Relaxed structures from a DFT study of the recoil ejection of GaCl from the surface of initially bare GaAs(110), then modified (added Cl: 5.9 per nm²)

They can include metastable forms, forms that only their symmetry keeps from distorting, and reference structures, such as a clean host or a free molecule. Many lattices were held, and may come from another functional. Learned potentials proposed many of the starting structures, and made any amorphous part.

A slab (30 As, 8 Cl and 30 Ga atoms), relaxed in r2SCAN with the first 24 atoms held:
68
Lattice="11.9803 0 0 0 11.2952 0 0 0 25.5" pbc="T T F"
As 1.997 1.584 2
As 5.99 1.583 2.001
As 9.984 1.584 2
As 1.997 7.231 2
As 5.99 7.231 2
As 9.984 7.231 2
Ga 0 0.397 2.671
Ga 3.993 0.396 2.671
Ga 7.987 0.396 2.671
Ga 0 6.044 2.671
Ga 3.993 6.044 2.671
Ga 7.987 6.044 2.671
Ga 1.996 2.787 4.159
Ga 5.99 2.787 4.159
Ga 9.984 2.787 4.159
As 0 4.211 4.239
As 3.993 4.21 4.238
As 7.987 4.21 4.238
Ga 1.997 8.434 4.158
Ga 5.99 8.434 4.159
Ga 9.984 8.434 4.158
As 0 9.858 4.238
As 3.993 9.858 4.238
As 7.987 9.858 4.238
As 2.024 1.367 6.175
As 9.974 1.43 6.242
As 2.024 7.015 6.175
As 9.974 7.078 6.242
Ga 0.001 0.004 6.279
Ga 7.942 0.006 6.259
As 5.968 1.444 6.256
Ga 4.021 5.577 6.279
Ga 0.001 5.651 6.279
Ga 7.942 5.654 6.259
As 5.968 7.091 6.256
Ga 4.02 11.224 6.279
Ga 2 2.71 8.181
Ga 9.91 2.946 8.176
Ga 2 8.357 8.181
Ga 9.91 8.594 8.176
As 0.068 4.197 8.301
As 3.993 4.17 8.284
As 7.911 4.29 8.269
As 0.068 9.845 8.301
As 3.993 9.817 8.284
As 7.911 9.937 8.269
Ga 5.988 2.715 8.394
Ga 5.988 8.363 8.394
Cl 9.724 1.647 10.05
Cl 9.724 7.295 10.049
Ga 4.174 0.117 10.14
Ga 4.174 5.764 10.14
Ga 7.803 0.1 10.24
As 2.032 1.343 10.219
Ga 7.803 5.748 10.239
As 2.032 6.991 10.219
As 0.277 5.26 10.535
As 0.277 10.907 10.534
As 5.996 1.628 10.596
As 5.996 7.276 10.596
Ga 1.625 3.425 11.582
Ga 1.625 9.072 11.582
Cl 3.79 4.309 11.975
Cl 8.547 4.658 11.951
Cl 3.79 9.957 11.975
Cl 8.547 10.305 11.951
Cl 0.875 2.944 13.536
Cl 0.875 8.592 13.536
